According to PET-MAD-S 1.6 (machine-learned potential), PbSi2Ge3 (C2221) has a volume of 24.4 Å³/atom.